Simulation summary

wurtzite gallium(III) nitride (P6$_{3}$mc, #186), pair made of a Sc atom occupying a Ga lattice site and the Be interstitial (Sc$_{Ga}$–Be$_{i}$) by hybrid DFT (HSE06) => complex binding energy (p-type limit, E$_{F}$ = E$_{v}$, positive if bound) 0.43 eV, complex binding energy (E$_{F}$ = E$_{v}$ + E$_{g}$/2, positive if bound) 0.43 eV, complex binding energy (n-type limit, E$_{F}$ = E$_{c}$, positive if bound) 0.43 eV, complex binding energy (neutral defects, positive if bound) 0.43 eV